Within LAK + Landauer transport, Cu at the Σ5 (310)[001] symmetric tilt grain boundary in bcc Mo (substituting for Mo, 6.37 solute atoms per nm²) (remark: the same calculation in r2SCAN missed its lab check on pure metals' clean boundaries; the solute changed the boundary's structure; may not be converged) is found to have a specific resistance added to the clean boundary's of 0.338 fΩ m², a specific resistance of 1.04 fΩ m², a mean electron reflection probability of 55.2 % and a Landauer conductance per area of 0.5306 ×10¹⁵ S/m².
Co-doped polar orthorhombic Hf<sub>0.5</sub>Zr<sub>0.5</sub>O<sub>2</sub> (Pca2₁) with Co on 6.25% of cation sites and charge-compensating vacancies on 3.12% of O sites (fully relaxed (zero stress), one Hf<sub>15</sub>Zr<sub>15</sub>Co<sub>2</sub>O<sub>62</sub> SQS realization, single ferroelectric domain, Voigt axes 1 ∥ long lattice vector and 3 ∥ P counted from fluorite) was studied in DFT (PBEsol) (remark: not checked against measurements; the gap is narrow, which makes responses unsure), where its piezoelectric constant e33 equals -0.90 C/m², its piezoelectric constant e31 equals -0.78 C/m², its piezoelectric constant e32 equals -1.19 C/m², its piezoelectric constant e15 equals 0.01 C/m² and its piezoelectric constant e24 equals 0.67 C/m².
Within r²SCAN ΔSCF on r²SCAN+rVV10 geometries, an N atom (bonded to 2 C and In, and to In of the surface) of intact adsorbed In(NMe2)3 on bare amorphous InGaZnO4 (coverage 0.86 per nm²) (remark: its lab check passed, but had no case like this; one small patch, and a learned potential made the glass) is found to have a core-level N 1s binding energy (from the vacuum level of the adsorbate-free surface, calibrated to one measured line) of 404.12 eV.
Within DFT (r2SCAN), an O atom (bonded to 1 In, 1 Ga and 1 Zn; 2.94 Å from the defect) at an O vacancy (charge 0; the missing O was bonded to 2 In, 1 Ga and 1 Zn; nearest metals In at 1.4 Å, Ga at 1.6 Å, In at 2.5 Å, Zn at 2.6 Å and Ga at 3.7 Å) in a-InGaZnO (In:Ga:Zn = 1:3:2) (remark: not checked against measurements; a learned potential made the glass; with the core hole its sign may differ) is found to have an initial-state O 1s binding-energy shift (relative to its element's mean in the defect-free film) of 0.00 eV and an initial-state O 1s binding-energy shift (relative to the same atom without the defect) of -0.02 eV.
Within r²SCAN+rVV10, polar orthorhombic (Pca21) Hf0.5Zr0.5O2 with Gd on 6.25% of the cation sites and compensating vacancies on 1.56% of the O sites (stress-free, one quasi-random Hf15Zr15Gd2O63 cell, uniform polarization reversal with oxygen crossing the cation planes, through Pbcm) is found to have a mean travel of the anions relative to the cations of 0.702 Å and an effective charge of an anion over its travel of -2.02 e.
Hydrogen at an interstitial site in 3C-SiC [#216] (minimum-energy geometry along the jump path) was studied in DFT (PBEsol) (remark: not checked against measurements), where its relaxation volume (charge +1, Fermi level at the valence band top) equals 1.9 Å³ and its relaxation volume (charge +1, Fermi level at the conduction band bottom) equals 1.3 Å³.
Within RPA@PBEsol//r²SCAN+rVV10, TiCl<sub>4</sub> adsorbate on a clean wurtzite ZnO(10-10) slab (adsorbed without dissociation, 0.75/nm²) (remark: not checked against measurements; at best metastable, as a reacted form is lower in r2SCAN+rVV10) is found to have an adsorption energy (negative if bound) of -2.90 eV.
the gas-phase dissociation tBuCl⁻ (in loosely held pieces) → CH3CClCH3 + CH3⁻ (parent molecule: tert-butyl chloride) was studied in ωB97M-V//ωB97X-D3(BJ) (remark: not checked against measurements), where its dissociation energy at 0 K equals 3.93 eV.
YCo2Si2 [I4/mmm] (r2SCAN structure) was studied in LAK + Boltzmann transport with a constant mean free path (remark: not checked against measurements), where its transverse orbital magnetoresistance Δρ/ρ (averaged over three axes, with field times mean free path at 100 T nm) equals 0.31 %, its transverse orbital magnetoresistance Δρ/ρ (averaged over three axes, with field times mean free path at 1000 T nm) equals 12 %, its longitudinal orbital magnetoresistance Δρ/ρ (averaged over three axes, with field times mean free path at 100 T nm) equals 0.15 % and its longitudinal orbital magnetoresistance Δρ/ρ (averaged over three axes, with field times mean free path at 1000 T nm) equals 9.4 %.
adsorbed SiH<sub>2</sub>N(CH<sub>3</sub>)<sub>2</sub> on the Si-terminated (011) surface of MnP-type RhSi (axis convention b < a < c) was studied in optB88-vdW//rev-vdW-DF2 (remark: the same calculation in rev-vdW-DF2 missed its lab check), where its formation energy (against CH4(g), NH3(g), SiH4(g) and H2(g)) equals -0.69 eV.
Within r²SCAN+rVV10, the band of the rock of CH3 bonded to N (mixed with the N-C stretch of CH2 bonded to C and N; rock of CH3 bonded to C; the higher in wavenumber of 2 such; 2 modes per cell) at the reacting site after the step O-H* + Hf(NEtMe)4 → O-Hf(NEtMe)3* + HNEtMe on OH-terminated amorphous SiO<sub>2</sub> (4.1 OH nm⁻²) (slab model with a cell area of 1.5 nm²) (remark: such values missed their lab check in r2SCAN+rVV10; one small patch, and a learned potential made the glass; the product may have lower forms) is found to have a harmonic wavenumber (intensity-weighted mean) of 1235 cm-1.
Within B2GP-PLYP-D3(BJ)//ωB97X-D3(BJ), gaseous In(OiPr)3 (name: triisopropoxoindium) (remark: not checked against measurements) is found to have a vertical ionization energy of 9.50 eV, an adiabatic ionization energy of 8.62 eV, an adiabatic electron affinity of 1.33 eV and an anion vertical detachment energy of 2.36 eV.